compound & symmetry & case & theory & remark & M_tot per cell [Bohr magnetons] & largest local spin magnetic moment μ_spin [Bohr magnetons] \\
\hline
In7P6Sb & R3m & neutral P-site vacancy (VP) (site 2 of 6), supercell of 42 atoms & r2SCAN meta-GGA & doubtful: the moment doesn't fit the electron count, so bands are partly filled on this k-mesh & 0.625 & 0.063 \\
In4MnMgS8 & R3m & Cl substituting for S (ClS) (next to 3 In and 1 Mg), 1 of 16 replaced & r2SCAN meta-GGA & not the ground state; doubtful: the moment doesn't fit the electron count, so bands are partly filled on this k-mesh & 9.771 & 4.484 \\